Computed values

Formula; Symmetry; Case; Method; Result; experimental value
ilmenite CdTiO3; R-3; -; r²SCAN; "theoretical density 5.85 g/cm3; energy relative to competing phases -27 meV per atom; cohesive energy 5.40 eV atom⁻¹"; density 5.8 g/cm³ (ilmenite)
orthorhombic HfPtGe; Pnma; spin-paired calculation; r²SCAN; "theoretical density 14.71 g/cm3; cohesive energy 6.27 eV atom⁻¹; DOS at EF 0.05 per eV per atom"; -